Simulation summary

Within LAK on r²SCAN geometries, a Zn atom (neighbours O at 1.94, 1.99, 2.01 and 2.02 Å; nearest metal Zn at 2.92 Å; 2.48 Å from the defect) at interstitial H (charge 0; as H on metal; nearest metals Zn at 1.8 Å, Zn at 1.8 Å, Zn at 2.5 Å, Zn at 2.6 Å and Ga at 2.8 Å) in reduced-density amorphous InGaZnO4 (ρ = 5.53 g cm⁻³) (remark: a learned potential made the glass; the structure isn't a minimum in HSE06; this form is never the stable one in HSE06) is found to have a s-orbital spin population in the atom's PAW sphere of -0.002 electrons, a p component of the local spin magnetization in the PAW sphere of -0.002 electrons and a d contribution to the atomic spin moment inside the PAW sphere of 0.004 electrons.